DFT results

We ran transition-state theory on r²SCAN+rVV10 (no better than guessing on published processes) on the initial uptake of MoF6 with no inhibitor on TiN(111), with a full layer of F in the places of the next N versus amorphous Si3N4 with 4.3 NH2 and 4.3 NH per nm² (precursor gas at 10 Pa) (remark: this method missed its lab check on sticking probabilities; first steps on ideal surfaces, not a film's selectivity; one patch of a glass that a learned potential made; the slab has a lower form; this approach missed its lab check on selectivity) and found that its log10 of the uptake rate on F-covered TiN over that on Si3N4 (250 °C) is 0.2.